Computed values

crystal, symmetry, theory, remark, result
Li2LaI3, R-3m, r2SCAN+rVV10, the magnetic order is undecided, maximum local moment m_max 0.07 μB; spontaneous magnetization 0.01 T; abs((N_↑ − N_↓)/(N_↑ + N_↓)) at EF 15 %; min(E_non-FM) − EFM 2 meV per magnetic atom
rhombohedral Li2IrF, R-3m, r²SCAN, the magnetic order is undecided, maximum local moment m_max 0.15 μB; abs((N_↑ − N_↓)/(N_↑ + N_↓)) at EF 13 %